First-principles data

| Crystal | System | Method | Remark | ¹⁷O quadrupolar coupling constant C_Q [MHz] |
|---|---|---|---|---|
| low-density amorphous InGaZnO4 (4.75 g/cm³) | O atom (bonded to 1 In, 1 Ga and 2 Zn at 1.91 to 2.26 Å), non-defective cell, melt-quench realization 1 | r2SCAN with semicore states | such values missed their lab check; a learned potential made the glass | -3.11 |